First-principles data

Calculations on 2H-MoS₂:Ti (P63/mmc, [Ti] = 7.7×10²⁰ cm⁻³, 4.17% of Mo sites) (bulk layered compound, periodic impurities in the neutral charge state, lattice vectors from r2SCAN+rVV10 before doping, SOC off) with LAK on r2SCAN+rVV10 geometries (remark: not checked against measurements; its carriers just fill a band of the ordered array, and might be free in a random alloy) yield a calculated change in Eg with doping (host-like valence edge to host-like conduction edge) of -0.096 eV.
With r2SCAN, we obtain for an In atom (bonded to 5 O at 2.07 to 2.33 Å) in amorphous indium gallium zinc oxide with an atomic ratio of In:Ga:Zn = 5:1:6 (pristine structure from quench run 5) (remark: such values missed their lab check, which had only other elements; a learned potential made the glass) a ¹¹⁵In NQCC (C_Q) of -173 MHz and an asymmetry parameter η of the electric field gradient tensor of 0.87.
With optB88-vdW//rev-vdW-DF2, we obtain for the reaction Sc(Me-amd)3* → Sc(CH3NC(CH3)NCH2)(Me-amd)2* + H* on Al/Sc-terminated Al3Sc(111) precovered with 2.5 CH3CH(CH2)CH3 per nm² (2.03 nm² cell, Me-amd: N,N'-dimethylacetamidinate) (remark: the same calculation in rev-vdW-DF2 missed its lab check on clean surfaces' barriers) an activation energy from the adsorbed reactant of 1.00 eV, a transition-state energy referenced to the vapour-phase reactant of -1.29 eV and a ΔEa,app (covered − clean), with gas-phase reference states of 0.52 eV.
With BEEF-vdW on rev-vdW-DF2 geometries, we obtain for an ordered monolayer of the carboxylic acid C13H23F3O2 (R-COOH → RCOO* + ½ H2, R = 12,12,12-trifluorododecyl) on bare NiAl(110) (remark: not checked against measurements; a small difference, which magnifies errors) a differential reaction energy per molecule from 2.89 to 3.46 molecules/nm² (negative = favorable) of -1.9 eV and a differential reaction energy per molecule from 3.46 to 4.33 molecules/nm² (negative = favorable) of -2.2 eV.
With r2SCAN-D4/SMD//B3LYP-D4, we obtain for the aqueous cleavage of the Si-N bond of Si(NH2)2(OH)-NHSiH3 (a cluster model of silicon nitride) by H3PO4 (no further explicit waters, etchant at 1 mol/L, associative path) (remark: this method missed its lab check) a Gibbs free energy change at 25 °C on going from the separated reactants to transition state 4 (breaking of the Si-N bond) of -38.1 kJ/mol and a relative Gibbs energy of the post-reaction complex (25 °C, separated reactants as zero) of -76.7 kJ/mol.
Calculations on substitutional ruthenium on the zinc site in wurtzite ZnO (μ_tot(q = +3) = 1 μB, μ_tot(q = +2) = 0 μB) with HSE06 (remark: such energies were too low in their lab check) yield a photon energy of vertical emission on electron capture at charge +3, if radiative of 1.46 eV and a vertical optical ionization energy, hole to the valence band, initial charge state +3 of 1.08 eV.
Calculations on the reaction CO* → C* + O* on Si-terminated NiSi2(111) precovered with 7.8 CO per nm² (lateral cell area: 1.15 nm²) with harmonic transition-state theory on rev-vdW-DF2 (remark: this method missed its lab check on clean surfaces' barriers; the layer has a lower arrangement that the search missed; the surface itself rearranges; the layer is metastable) yield a log10(sr) at 300 °C, with sr the reactive sticking coefficient without blocking by the layer of -12.1.
Calculations on substitutional silicon on the indium site adjacent to an oxygen-site vacancy in cubic In₂O₃ (charge +3, C1 symmetry, local vibrational mode: the 4th highest of 4, mainly a stretch of O-Si) with r2SCAN yield a kinetic energy distribution (KED) fraction for the more strongly contributing of 2 O atoms located 1.69 Å from the defect Si of 0.44, a fraction of the mode's kinetic energy localized on the defect's Si atom of 0.27, a kinetic energy distribution (KED) fraction for the more strongly contributing of 2 O atoms located 1.66 Å from the defect Si of 0.10, a fractional contribution to the mode's kinetic energy from the smaller contributor of 2 oxygen atoms 1.66 Å from the defect's silicon of 0.07, a fractional contribution to the mode's kinetic energy from the smaller contributor of 2 oxygen atoms 1.69 Å from the defect's silicon of 0.04 and an angular deviation from ⟨110⟩ of the motion of the silicon atom in the defect of 6 °.